DFT results

compound  symmetry  case  method  remark  result
SiHOC(CH3)(CHC(CH3)(O))(a) → SiOC(CH3)(CHC(CH3)(O))(a) + H(a) on rhodium(211)  -  -  harmonic transition-state theory on r²SCAN+rVV10//rev-vdW-DF2  the same calculation in rev-vdW-DF2 missed its lab check on barriers; a bond is so stretched that an adsorbate may be little more than its pieces; the slab's lower magnetic state isn't used  log10 kf(200 °C) in s⁻¹ 12.8; log10 kf(300 °C) in s⁻¹ 12.8; log10 kf(400 °C) in s⁻¹ 12.8
amorphous In-Ga-Zn oxide (In:Ga:Zn = 1:3:2)  -  Ga atom (bonded to 5 O; to 4 O without the defect; 3.33 Å from the defect) at an O vacancy holding two H (charge 0; as two H on metals; the missing O was bonded to 1 Ga and 3 Zn; nearest metals Ga at 1.8 Å, Zn at 2.0 Å, Zn at 2.2 Å, Zn at 2.2 Å and Ga at 3.0 Å)  LAK on r²SCAN geometries  such values missed their lab check; a learned potential made the glass  ⁷¹Ga quadrupolar coupling constant C_Q 5.9 MHz
amorphous ZrO2 on amorphous Al2O3  -  O atom (bonded to 3 Zr at 2.08 to 2.25 Å; 5.2 Å from the defect's centre; 4.4 Å into the amorphous ZrO2 from the interface) at an O vacancy (charge +2; 1.7 Å into the amorphous ZrO2 from the interface) in a stack  r²SCAN ΔSCF on HSE06 geometries  atoms' shifts narrowly missed their lab check; one small model of the interface; includes a wider rearrangement of the stack  defect-induced shift in the O 1s binding energy of the same atom 0.81 eV
acac(ads) + N2H4(ads) → Hacac(ads) + NH2NH(ads) on Ni(111)  -  Hacac: acetylacetone (enol), acac: acetylacetonate  rev-vdW-DF2  not checked against measurements  reaction energy with each species adsorbed separately -0.05 eV
chlorine-terminated (100) surface of Si0.5Ge0.5 in the 2×1 reconstruction, each dimer atom singly capped, following adsorption of 1.6 oxygen atoms per square nanometer  -  removal of one surface atom as GeO(g), cell area 1.23 nm²  RPBE//r²SCAN+rVV10  not checked against measurements; a rebuilt layer, which a real surface needn't reach; an upper bound; one random arrangement of the alloy  removal energy at the easiest site found, with any ligands taken from the surface 2.84 eV
amorphous gallium-zinc oxide (1:2 Ga:Zn)  -  Zn atom (bonded to 4 O; 3.48 Å from the defect) at an O vacancy (charge 0; the missing O was bonded to 4 Zn; nearest metals Zn at 1.5 Å, Zn at 1.5 Å, Zn at 1.8 Å, Ga at 2.9 Å and Zn at 3.0 Å)  HSE06 on r²SCAN geometries  such values missed their lab check; a learned potential made the glass  C_Q (e²qQ/h) of ⁶⁷Zn 17.2 MHz
an isolated pair of neutral C and I atoms  -  lowest electronic state found, head-on collision, by centre-of-mass energy  scalar-relativistic r²SCAN  not checked against measurements  minimum interatomic separation R_min in a collision at 1000 eV 0.437 Å; minimum interatomic separation R_min in a collision at 3000 eV 0.2761 Å
amorphous indium-zinc oxide (1:3 In:Zn)  -  O atom (bonded to 2 In and 2 Zn; 2.24 Å from the defect) at an O vacancy (charge +2; the missing O was bonded to 1 In and 4 Zn; nearest metals Zn at 2.0 Å, Zn at 2.0 Å, In at 2.3 Å, Zn at 2.8 Å and Zn at 2.9 Å)  r2SCAN meta-GGA  not checked against measurements; a learned potential made the glass; without the cell's charged background, about 0.2 eV higher per unit of positive charge; with the core hole its sign may differ  initial-state contribution to the O 1s binding energy shift from the average over O atoms in the defect-free film 0.56 eV; initial-state O 1s core-level shift (CLS) from the same atom's binding energy in the pristine structure 0.23 eV
bare monoclinic HfO2(001)  -  etch step (*Cl)3(*O)(*OH)HfCl → the surface without it + HfCl4(g) (HfCl4 leaving; once the site has reacted with 4 HCl), 1.06 nm² cell  HSE06-D3(BJ)//r²SCAN+rVV10  not checked against measurements; the surface is metastable, as it has a lower form  energy change of reaction through to fully separated products 1.94 eV; E_des of the gaseous product 2.93 eV
surface reaction AlH3(ads) + RhCl3(ads) → AlH3Cl(ads) + RhCl2(ads) on Al/Rh-terminated RhAl(110)  -  -  harmonic transition-state theory on rev-vdW-DF2  this method missed its lab check on barriers; no saddle, as the path falls straight to the products  200 °C forward rate constant per site at unit coverages, log10(k/s⁻¹) 13.0; 300 °C forward rate constant per site at unit coverages, log10(k/s⁻¹) 13.1; 400 °C forward rate constant per site at unit coverages, log10(k/s⁻¹) 13.1; base-10 logarithm of the per-site reverse rate constant in s⁻¹ at 300 °C and unit coverages 4.1
bare (110) face of RuAl  -  C atom (in C4H9S; bonded to 2 H, C and S) of reacted BuSH (split into C4H9S (on Ru) and H (on Ru)), surface coverage 1.00 nm⁻²  r²SCAN ΔSCF on r²SCAN+rVV10 geometries  its lab check passed, but had no case like this; other products may be lower  C 1s BE (vs. EF, one-point calibration to experiment) 284.49 eV
amorphous SiO2 film surface with an areal OH density of 4.1/nm²  -  reaction O-[C3H9Si]* + Ru(EtCp)2 → O-Ru(EtCp)* + [C3H9Si]EtCp (Ru(EtCp)2 = bis(ethylcyclopentadienyl)ruthenium) at a full inhibitor layer of (diethylamino)trimethylsilane (bound by SiMe3(NEt2) + H* → SiC3H9* + C4H11N; 2.8 per nm²), less one molecule per cell,, 1.45 nm² slab cell, gas phase at 10 Pa  transition-state theory on HSE06-D3(BJ)//r²SCAN+rVV10  not checked against measurements; a higher saddle may lie on the way; from a constrained structure, not a true saddle; one patch of a glass that a learned potential made; the slab has a lower form; with estimated vibrations  log₁₀ of the net reaction rate per surface site (s⁻¹) at 150 °C, side reactions ignored -44.4; log₁₀ of the net reaction rate per surface site (s⁻¹) at 250 °C, side reactions ignored -36.5; log₁₀ of the net reaction rate per surface site (s⁻¹) at 350 °C, side reactions ignored -31.2
a-InGaZnO4  -  O atom (bonded to 1 In, 1 Ga and 1 Zn; to 2 In, 1 Ga and 1 Zn without the defect; 2.34 Å from the defect) at an O vacancy (charge +2; the missing O was bonded to 1 In, 1 Ga and 2 Zn; nearest metals Zn at 2.2 Å, Zn at 2.4 Å, In at 2.4 Å, Ga at 3.0 Å and In at 3.6 Å)  r2SCAN meta-GGA  not checked against measurements; a learned potential made the glass; includes a lasting rearrangement of the glass; without the cell's charged background, about 0.2 eV higher per unit of positive charge; with the core hole its sign may differ  initial-state contribution to the O 1s binding energy shift from the average over O atoms in the defect-free film -0.03 eV; initial-state O 1s core-level shift (CLS) from the same atom's binding energy in the pristine structure 0.10 eV
FeSi-type ruthenium monosilicide  -  Si-site Sn (Sn_Si), using elemental reference phases for the atomic chemical potentials  r²SCAN with HSE06 band edges  an unsure finite-size correction; not checked against measurements  formation energy (EF = Eg/2) 2.14 eV; ground-state defect charge for EF − EV = Eg/2 0.00 e
CH2CCHC + O → CHCCHC + OH reaction with all species adsorbed on Ir(111)  -  -  RPBE//rev-vdW-DF2  not checked against measurements  reaction energy with each species adsorbed separately 0.45 eV
amorphous indium gallium zinc oxide with an atomic ratio of In:Ga:Zn = 1:1:4  -  O atom (bonded to 1 In and 3 Zn at 1.91 to 2.17 Å), sample 2, generated by quenching, no defect introduced  HSE06 on r²SCAN geometries  such values missed their lab check; a learned potential made the glass  ¹⁷O C_Q -1.39 MHz
M-phase (P21/c) Hf0.5Zr0.5O2 (111) film with 8 layers of metal ions and vacuum on both sides  -  alternate-plane Hf/Zr ordering, with in-plane lattice relaxation, areas of the bulk-truncated slab, bare surfaces  r²SCAN+rVV10  not checked against measurements  effective coordination number in cation layer 1, counted from the surface with the higher vacuum level 5.6; effective coordination number in cation layer 2, counted from the surface with the higher vacuum level 6.7; effective coordination number in cation layer 3, counted from the surface with the higher vacuum level 6.7; effective coordination number in cation layer 4, counted from the surface with the higher vacuum level 6.7; effective coordination number in cation layer 5, counted from the surface with the higher vacuum level 6.7; effective coordination number in cation layer 6, counted from the surface with the higher vacuum level 6.7
thermal ALD of Al3Ti on Al-terminated Al3Ti(110) using Ti(CH3CH(CH3)O)4 followed by Al(CH3)3  -  doses: 10 Pa for 2 s then 100 Pa for 10 s, with 5 s purges  a mean-field microkinetic model on RPBE//rev-vdW-DF2 (worse than guessing on published processes)  this model missed its lab check; the model has no sink for the precursor's carbon, so any that stays limits growth; saturation is unsure, as dense layers rebuild the surface; the cycles deposit an excess of the co-reactant's metal; the co-reactant alone keeps depositing its own metal  net Al deposition per ALD cycle at 400 °C 22 atoms/nm²; net Ti deposition per ALD cycle at 400 °C 0.00 atoms/nm²
S substituting for Si at the coincidence interface of tetragonal MoSi2(110) with β-Si3N4(0001)  -  1 solute per 0.53 nm², 3:1 surface unit cell match, twist angle 29.9°, Si3N4 strain 3.1% and 2.8%  r2SCAN meta-GGA  this method missed its lab check; an idealized interface, with no sites tried inside the Si3N4; the fracture surfaces are metastable  Rice-Wang ΔW_sep per solute, solute retained on the cleaved MoSi2 surface (< 0 embrittling) 0.42 eV; solute effect on work of separation, ΔW_sep per unit area, solute on the MoSi2 cleavage surface 0.13 J/m²
disilicon dinitride oxide  Cmc2_1  vacancy-vacancy pair (Vac_O–Vac_O), charge-state-specific ground-state geometry  HSE06 hybrid DFT  not checked against measurements  shift of the defect formation energy on -1.5% hydrostatic volume change, q = +2, Fermi level pinned at the valence band maximum -93 meV; shift of the defect formation energy on +1.5% hydrostatic volume change, q = +2, Fermi level pinned at the valence band maximum 65 meV; change in defect formation energy at -2% biaxial strain in the (001) plane for charge state +2, with the Fermi level at the VBM -564 meV; change in defect formation energy at +2% biaxial strain in the (001) plane for charge state +2, with the Fermi level at the VBM 196 meV; strain-induced shift in formation energy for charge state q = +2 with EF at the valence band maximum, uniaxial stress along [100], ε = -1% -246 meV; strain-induced shift in formation energy for charge state q = +2 with EF at the valence band maximum, uniaxial stress along [100], ε = +1% 212 meV
W3 cluster on W(110)  -  best structure from the search, no reaction with the substrate  r²SCAN+rVV10  this method missed its lab check  energy per atom to break the cluster up completely into isolated adatoms on the surface 0.23 eV; energy to remove one atom from the cluster as an isolated adatom 0.45 eV; formation energy per atom relative to the bulk metal 1.23 eV; average binding energy per atom of the supported cluster, free-atom reference (positive = bound) 7.12 eV
aqueous cleavage of the Hf-O bond of Hf(OH)3-OAl(OH)2(H2O) (a cluster model of doped or mixed HfO2) by OH⁻  -  1 M etchant, +3 explicit H2O, hydrolytic cleavage  r²SCAN-D4/SMD//B3LYP-D4  this method missed its lab check; the metal has fewer neighbors than in many solids, so may react far more easily than its film; the metal may hold too few waters; ωB97M-V's barriers on metals are below measured ones; forms with a further bridge, which can be much lower, were left out  free energy of activation ΔG_act (25 °C, max. rise from reactants or any prior minimum) 39.8 kJ/mol; base-10 logarithm of the per-bond Eyring rate in s⁻¹ at 25 °C and an etchant concentration of 1 mol L⁻¹ 5.8
beta-silicon carbide  -  C-site Cl (Cl_C), charge-state-specific ground-state geometry  HSE06 hybrid DFT  not checked against measurements  thermodynamic transition level ε(+2/+1) relative to the valence band maximum at a hydrostatic volumetric strain of -1.5% 1.884 eV; thermodynamic transition level ε(+2/+1) relative to the valence band maximum at a hydrostatic volumetric strain of +1.5% 1.876 eV; (+2/+1) charge transition level above the VBM at -2% biaxial strain in the (001) plane 1.789 eV; (+2/+1) charge transition level above the VBM at +2% biaxial strain in the (001) plane 1.706 eV; ε(+2/+1) − E_VBM under [110] uniaxial stress at -1% strain 1.810 eV; ε(+2/+1) − E_VBM under [110] uniaxial stress at +1% strain 1.834 eV
lutetium nickel borocarbide  I4/mmm  r²SCAN geometry  HSE06 hybrid DFT  -  ρλ along the a axis at constant λ 9.33 ×10⁻¹⁶ Ω m²; ρλ along the c axis at constant λ 10.7 ×10⁻¹⁶ Ω m²; product of bulk resistivity and electron mean free path ρ0λ (constant λ, conductivity averaged over directions) 9.74 ×10⁻¹⁶ Ω m²